compound; space group; system; method; remark; result
HfNbN2; P-6m2; -; DFT (LDA); -; energy of formation -1.67 eV per atom
Mn2Cu3; C2/m; (001)-plane biaxial strain: +3%; TPSS; -; "density of states within about 0.2 eV of the Fermi level 0.683 states/eV per atom; spin polarisation near the Fermi level -39.69 %; largest spin moment on one atom 3.232 μB"
NaMg4LaP4; P2/m; -; DFT (LDA); -; hole mass (harmonic mean over directions) 0.357 m_e
1T-platinum(IV) selenide; P-3m1; (0001)-plane biaxial strain: +1.2%; PBE+D3(BJ); without LO-TO splitting; top optical phonon 213 cm⁻¹
AsAl2BN4; Cm; at 6 GPa; DFT-PBEsol; -; volume 9.2 Å³ per atom
ordered Cd0.2Zn0.8S; P3m1; (0001)-plane biaxial strain: -1%; DFT-PBEsol; -; mean electron mass 0.19 electron masses
AlB3N3P; P3m1; -; HSE06@PBE; -; calculated smallest direct gap 1.239 eV
La3YAl4O12; Im-3m; P = 12 GPa; PET-OMat-S (machine-learned potential); without LO-TO splitting; top optical phonon 797 cm⁻¹